With r2SCAN, we obtain for In2Ga4As5Sb [P3m1, No. 156] (-2% uniaxial strain along [11-20]) a volume of 25 Å³ per atom.
Calculations on Al2Sc2InGa2N7 [Imm2, No. 44] with r2SCAN yield a hole mass (harmonic mean over directions) of 0.521 m_e.